{"compound": "SiO2 zeolite TON at 298 K and 8 bar", "system": "10% CF4 in N2, emptied to 0.02 bar", "method": "VASP (rev-vdW-DF2)", "cyclic adsorption capacity [mmol/g]": 0.360}